parallel bilayer of BN with its upper layer shifted 5/12 of the cell's long diagonal from Ab Ab stacking, under a vertical pressure of 1 GPa, sites lettered from the bottom, anions in capitals, Ab Bc is at 1/3 | r²SCAN+rVV10 (remark: not checked against measurements) | energy (enthalpy) relative to Ab Bc stacking 3.18 meV per unit cell | interlayer spacing between the facing atomic planes 3.229 Å | electrostatic potential step (vacuum above minus below) 98.0 mV